With r²SCANh, we obtain for Zr2SiN4 (Fd-3m, #227) a density of 5.39 g cm⁻³ and a signed distance to the hull of all other phases (positive above) of 327 meV per atom.